Simulation summary

Ca2HfO6Pt [C2/m] by DFT (PBEsol) (remark: doubtful) => electron effective mass m* 1.12 m_e